Calculated properties

Task: estimate the DFT-LDA result for an isolated sheet of Hf$_{3}$TiSSe$_{7}$ (both in-plane lattice constants changed by +2%).
Answer: CBM depth below vacuum 5.56 eV

Task: estimate the DFT (PBE) result for an isolated sheet of Hf$_{2}$ZrS$_{5}$Se.
Answer: CBM depth below vacuum 5.13 eV

Q: What does HSE06@PBE give for an isolated sheet of MgSn$_{2}$O$_{3}$ (ε = +4% along the shortest lattice translation, zero transverse strain)?
A: The CBM depth below vacuum is 2.28 eV.

Task: estimate the DFT (PBE) result for an isolated sheet of BiAsSe$_{2}$Te (both in-plane lattice constants changed by -2%) (remark: doubtful).
Answer: CBM depth below vacuum 4.66 eV